Simulation summary

PET-OMat-S (machine-learned potential) run on Hf6Fe2CoN6 [Fmmm] finished: compression modulus = 241 GPa